DFT results

HSE06-D3(BJ)//r2SCAN+rVV10 run on (100) face of ZnCl2 in the δ phase, reaction Zn* + 2 Cl* + 2 PMe3(g) → Zn vacancy + ZnCl2(PMe3)2(g) at a top Zn atom (originally bonded to 4 Cl), 1.82 nm² surface cell (remark: not checked against measurements) finished: overall reaction energy per atom removed = 0.43 eV